Calculated properties

Formula	Symmetry	Method	Magnetization M [μB per atom]
tetragonal CaCoSb2	P4/nmm, tetragonal	vdW-DF	0.15